DFT results

We ran PET-OMat-S (machine-learned potential) on tetragonal MnFe4Co4Ni (space group P4mm) and found that its formation enthalpy is 0.03 eV atom⁻¹.
We ran DFT-r2SCAN on tetragonal Pd2CuGa (space group P4/mmm) ((001)-plane biaxial strain: -1.6%) (remark: doubtful) and found that its mean carrier speed at the Fermi energy is 6.050 10⁵ m/s.